DFT results

According to DFT-r2SCAN, Fe$_{2}$RhAu intermetallic (space group P4/mmm, No. 123) has a mean Bader basin volume (Fe) of 10.8 Å³, a mean Bader basin volume (Rh) of 16.2 Å³ and a mean Bader basin volume (Au) of 18.4 Å³.

At the r2SCAN+U level, orthorhombic perovskite strontium plutonate shows a mean Bader basin volume (Sr) of 17.1 Å³, a mean Bader basin volume (Pu) of 16.1 Å³ and a mean Bader basin volume (O) of 15.2 Å³.

According to r2SCAN+U, K$_{3}$Np$_{2}$O$_{5}$F$_{2}$ (space group Cmcm, No. 63) has a mean Bader basin volume (K) of 19.8 Å³, a mean Bader basin volume (Np) of 15.8 Å³, a mean Bader basin volume (O) of 15.8 Å³ and a mean Bader basin volume (F) of 18.7 Å³.

At the r2SCAN+rVV10 level, the sodium copper niobium sulfide Na$_{2}$CuNbS$_{4}$ (space group P$\bar{4}$2m, No. 111) shows a mean Bader basin volume (Na) of 11.0 Å³, a mean Bader basin volume (Cu) of 14.1 Å³, a mean Bader basin volume (Nb) of 14.2 Å³ and a mean Bader basin volume (S) of 37.7 Å³.

At the r2SCAN+rVV10 level, Fr2Cu2TiS4 (space group P42/mcm) shows a mean Bader basin volume (Fr) of 36.6 Å³, a mean Bader basin volume (Cu) of 14.2 Å³, a mean Bader basin volume (Ti) of 9.7 Å³ and a mean Bader basin volume (S) of 28.3 Å³.

At the DFT-r2SCAN level, SrAg$_{5}$Zn$_{2}$ intermetallic (space group Immm, No. 71) shows a mean Bader basin volume (Sr) of 20.0 Å³, a mean Bader basin volume (Ag) of 21.6 Å³ and a mean Bader basin volume (Zn) of 16.5 Å³.

According to DFT-r2SCAN, Mg$_{6}$PtBi$_{2}$ intermetallic (space group P$\bar{6}$2m, No. 189) has a mean Bader basin volume (Mg) of 7.8 Å³, a mean Bader basin volume (Pt) of 54.0 Å³ and a mean Bader basin volume (Bi) of 53.0 Å³.

At the r2SCAN+rVV10 level, the rubidium sodium neptunium sulfide Rb$_{2}$NaNp$_{3}$S$_{8}$ (space group Pc, No. 7) shows a mean Bader basin volume (Rb) of 28.9 Å³, a mean Bader basin volume (Na) of 8.9 Å³, a mean Bader basin volume (Np) of 19.0 Å³ and a mean Bader basin volume (S) of 33.9 Å³.

According to DFT-r2SCAN, Y3Ni3Cu (space group Cmcm) has a mean Bader basin volume (Y) of 16.5 Å³, a mean Bader basin volume (Ni) of 20.4 Å³ and a mean Bader basin volume (Cu) of 18.5 Å³.

At the DFT-r2SCAN level, TiNb$_{2}$Pd intermetallic (space group P4mm, No. 99) shows a mean Bader basin volume (Ti) of 11.4 Å³, a mean Bader basin volume (Nb) of 17.5 Å³ and a mean Bader basin volume (Pd) of 21.1 Å³.

According to DFT-r2SCAN, EuZrSi$_{3}$O$_{9}$ (space group P$\bar{6}$c2, No. 188) has a mean Bader basin volume (Eu) of 21.1 Å³, a mean Bader basin volume (Zr) of 10.1 Å³, a mean Bader basin volume (Si) of 2.8 Å³ and a mean Bader basin volume (O) of 16.5 Å³.

At the DFT-r2SCAN level, Sr$_{3}$P$_{3}$N$_{7}$ (space group P2/c, No. 13) shows a mean Bader basin volume (Sr) of 17.4 Å³, a mean Bader basin volume (P) of 3.4 Å³ and a mean Bader basin volume (N) of 16.2 Å³.